crystal & case & theory & remark & number of Bader electrons that the electrode gains from the defect & length of the N atom's shortest bond, to Hf [Å] & Bader charge of the N atom [e] \\
\hline
N_O in the Pt(111)/a-HfO$_2$/Pt(111) stack & 8.9 Å from the electrode's outer plane at interface 1, in the amorphous HfO2, at a site bonded to 4 Hf, 9.9×10¹³ per cm² & HSE & one site in one model; includes a false magnetism of the electrode & -0.43 & 2.020 & -1.73 \\